DFT results

InScNiO₄ in I4mm, using the LaScNiO₄ cell parameters; DFT (PBEsol); density of states within about 0.2 eV of the Fermi energy 0.309 states/eV per atom; spin polarization ratio near the Fermi energy -47.86 %; largest local spin magnetic moment μ_spin 0.344 μB
ordered ZnS₀.₂Se₀.₄Te₀.₄ in R3m, +2.4% [11-20] uniaxial strain; PET-MAD-S 1.6 (machine-learned potential); E_strained − E_unstrained 3.013 meV per atom; axial stress under uniaxial loading (tensile positive) 1.673 GPa
Sr₂ZrSnO₆ in I4/m; rev-vdW-DF2 (remark: doubtful); harmonic mean of the directional hole effective masses 2.422 m₀
MgCdZn2O4 in Pmm2, -1% biaxial strain in the (100) plane; DFT (PBE); electron effective mass m* 0.15 m₀
Fe₃PtPdNi in Pmm2; DFT (r2SCAN); magnetization M 1.82 Bohr magnetons per atom
ordered Zr₀.₅Ti₀.₅Ge₂O₆ in C2, +3.6% shear deformation between [001] and [010]; DFT (PBE) (remark: doubtful); harmonic mean of the directional hole effective masses 2.617 m₀
WVC₂ in Pmm2, +3.6% shear deformation between [001] and [100]; DFT (r2SCAN); density of states within about 0.2 eV of the Fermi energy 0.723 states/eV per atom; average Fermi velocity 2.938 10⁵ m/s; E_strained − E_unstrained 6.826 meV per atom; tangential stress 6.138 GPa
Sn₃CGe₂ in I-4m2, (001) in-plane biaxial strain of +2.25%, no out-of-plane cell relaxation; DFT (PBE); mean NN distance 2.529 Å; minimum distance from Ge to its nearest neighbors 2.661 Å; maximum first-shell bond length around germanium 2.668 Å
ScTaO₄ in Pc; r2SCAN+rVV10; formation energy from the elements -3.52 eV atom⁻¹
monoclinic HfO₂; PBE0@PBE; theoretical Eg 6.62 eV; vs experimental value: band gap 5.7 eV (monoclinic)
Ba₂BiNbO₆ in P4/mmm, at 4.5 GPa; DFT (PBE); mean atomic volume 15.6 Å3/atom
Co3Cu in P-6m2; PET-OMat-S (machine-learned potential); G_VRH 76.20 GPa; Young's modulus (Voigt–Reuss–Hill average) 199.2 GPa; elastic constant C11 294.5 GPa; elastic constant C12 138.8 GPa; elastic constant C13 91.95 GPa; elastic constant C33 313.1 GPa